compound  symmetry  system  theory  cell parameter a [Å]  unit-cell parameter c [Å]  volumetric mass density [g/cm^3]  average nearest-neighbor distance ⟨dNN⟩ [Å]  shortest center-to-vertex distance in the Co coordination polyhedron [Å]  largest Co–ligand distance in the first coordination shell [Å]
intermetallic MnFe₆Co  #123  -0.5% isotropic strain within the (001) plane  PBE  5.645  2.843  8.230  2.446  2.458  2.458